Calculated properties

r2SCAN+rVV10 run on low-cristobalite SiO2(101) (single-silanol coverage: 4.9 nm⁻²), band of the C-C stretch of CH bonded to two C and Ru (mixed with the bend of CH bonded to two C and Ru; the higher in wavenumber of 2 such; 2 modes per cell) at the reacting site before the step O-Ru(C5H5)* + H2O → O-Ru(OH)* + CpH (earlier: RuCp2 binds at O-H and loses Cp as CpH), simulation cell of 1.6 nm² (remark: not checked against measurements) finished: IIR per cell (E ⊥ surface) = 0.6 km/mol
r2SCAN run on extra Cu atom at an interstitial site near the amorphous Al2O3/amorphous InGa3Zn2O8 interface, 1.0 Å into the amorphous InGa3Zn2O8 from interface 2, bonded to 4 O at charge +3, bonded to 2 O at charge +1, Fermi level at the VBM of amorphous InGa3Zn2O8, against fcc Cu (remark: one site in one model; includes a wider rearrangement of the stack; not checked against measurements) finished: E_f (q = +1) = -0.66 eV